Computed values

## single N adatom on clean NiSi(010) (Pnma setting with b as the shortest axis)
r2SCAN+rVV10 results
remark: probably depends on the cell's size; the thin slab distorts; the surface is metastable, as it has a lower form
shortest adatom–Si bond length at the saddle point of the hop with the lowest activation energy: 1.72 Å
Δz from the clean surface's topmost atom, at the saddle point of the hop with the lowest activation energy: 0.80 Å
Bader charge in the transition state (TS) of the easiest hop: -1.56 e
Hirshfeld spin moment (absolute value) of the diffusing adatom at the top of the lowest hopping barrier: 0.00 μB

## single Ni atom adsorbed on Si(111) with a monolayer of F (one atop each top-layer Si atom)
r2SCAN+rVV10 results
remark: the saddle lies beneath the surface; an idealized termination
shortest adatom–Si bond length at the saddle point of the hop with the lowest activation energy: 2.27 Å
Δz from the clean surface's topmost atom, at the saddle point of the hop with the lowest activation energy: -4.01 Å
Bader charge in the transition state (TS) of the easiest hop: -0.11 e
Hirshfeld spin moment (absolute value) of the diffusing adatom at the top of the lowest hopping barrier: 0.00 μB

## single N adatom on bare CoSi2(111), ending in a Si-Co-Si trilayer
r2SCAN+rVV10 results
shortest adatom–Si bond length at the saddle point of the hop with the lowest activation energy: 1.74 Å
Δz from the clean surface's topmost atom, at the saddle point of the hop with the lowest activation energy: -0.17 Å
Bader charge in the transition state (TS) of the easiest hop: -1.91 e
Hirshfeld spin moment (absolute value) of the diffusing adatom at the top of the lowest hopping barrier: 0.00 μB